Computed values

Y2O3 (110) on top of SiC (110) (F-43m) by r²SCAN+rVV10 → W_sep 1.99 J/m², minimum interfacial distance 1.69 Å, interfacial dipole energy -2.94 eV
double-layer Zr2PTe2 by r²SCAN+rVV10 (remark: this method failed a lab check: work of separation) → work of separation W_sep 0.364 J/m²
Pnma IrSi(101) on Fm-3m HoTe(100) by r²SCAN+rVV10 → W_sep 2.23 J/m², minimum interfacial distance 2.68 Å, Φ(IrSi) − Φ(HoTe) 1.77 eV
Ga4GeO8 (001) on top of PbZrO3 (001) by r²SCAN+rVV10 → W_sep 1.88 J/m², minimum interfacial distance 1.94 Å, interfacial dipole energy 2.74 eV
rhombohedral GeTe (11-20) on top of InGaAs2 (100) [zincblende (110)] by r²SCAN+rVV10 → W_sep 0.55 J/m², minimum interfacial distance 2.54 Å, interfacial dipole energy 0.35 eV
P4/mmm FePt(100) on R-3m CaCN2(01-12) by r²SCAN+rVV10 (remark: this method failed a lab check: work of separation) → W_sep 1.20 J/m²
Pm-3n V3Si(100) on P-421m BaS3(001) by r²SCAN+rVV10 (remark: this method failed a lab check: work of separation) → W_sep 3.67 J/m²
Fm-3m HfB12(100) on P-3m1 Sb2Te(0001) by r²SCAN+rVV10 → W_sep 0.95 J/m², minimum interfacial distance 2.21 Å, Φ(HfB12) − Φ(Sb2Te) 0.41 eV
C2/c Li3TaO4(001) on P42/mnm MnO2(110) by r²SCAN+rVV10 → W_sep 1.28 J/m², minimum interfacial distance 1.84 Å, interfacial dipole energy -1.39 eV
Co2FeAl (110) on top of Bi2S3 (100) by r²SCAN+rVV10 (remark: this method failed a lab check: work of separation) → W_sep 1.64 J/m²
W2C (010) on top of Ta2O5 (110) by r²SCAN+rVV10 (remark: this method failed a lab check: work of separation) → W_sep 2.08 J/m²
Pd (001)/tetragonal zirconia-structured HfO2 (001) interface by r²SCAN+rVV10 (remark: this method failed a lab check: a work of adhesion's change between two substrates) → W_sep 1.29 J/m², adhesion work (no more than twice the surface energy of the metal) 1.29 J/m², wetting angle θ 113 °
Ia-3 Y2O3(110) on P21/m ZrS3(001) by r²SCAN+rVV10 → W_sep 0.49 J/m², minimum interfacial distance 3.00 Å, interfacial dipole energy -0.15 eV
NiB (010) on top of InSe (0001) (P6_3/mmc) by r²SCAN+rVV10 (remark: this method failed a lab check: work of separation) → W_sep 0.39 J/m²
Ag (111)/LiYF4 (112) interface by r²SCAN+rVV10 (remark: this method failed a lab check: a work of adhesion's change between two substrates) → W_sep 0.40 J/m², adhesion work (no more than twice the surface energy of the metal) 0.40 J/m², wetting angle θ 133 °
Bi2O2Te (103) on top of BaMg2P2 (0001) by r²SCAN+rVV10 → W_sep 1.02 J/m², minimum interfacial distance 1.96 Å, interfacial dipole energy 0.55 eV
NbP (103) on top of Ti5Si3 (10-10) by r²SCAN+rVV10 → W_sep 3.87 J/m², minimum interfacial distance 2.34 Å, Φ(NbP) − Φ(Ti5Si3) 1.34 eV
P21/c Ca3WO6(010) on Pm-3m TlBr(110) by r²SCAN+rVV10 → W_sep 0.92 J/m², minimum interfacial distance 2.52 Å, interfacial dipole energy 0.38 eV
TaSb2 (001) on top of Cu3Al (100) by r²SCAN+rVV10 → W_sep 2.74 J/m², minimum interfacial distance 2.46 Å, Φ(TaSb2) − Φ(Cu3Al) -1.16 eV
ZrSi (010) on top of GeS (100) by r²SCAN+rVV10 (remark: this method failed a lab check: work of separation) → W_sep 0.65 J/m²
Fm-3m CeO2(110) on P-4m2 Si3Ge(112) [diamond structure (110)] by r²SCAN+rVV10 → W_sep 2.35 J/m², minimum interfacial distance 1.66 Å, interfacial dipole energy -1.54 eV
V(110) on MgF2(100) (rutile structure) by r²SCAN+rVV10 (remark: this method failed a lab check: a work of adhesion's change between two substrates) → W_sep 0.84 J/m², adhesion work (no more than twice the surface energy of the metal) 0.84 J/m², wetting angle θ 135 °
TiAlN2 (001) [rock salt (100)] on top of triclinic HfZrO4 (110) [baddeleyite (110)] by r²SCAN+rVV10 (remark: this method failed a lab check: work of separation) → W_sep 1.69 J/m²
Si (100) on top of tetragonal HfO2 (001) by r²SCAN+rVV10 → W_sep 1.36 J/m², minimum interfacial distance 1.71 Å, interfacial dipole energy 0.50 eV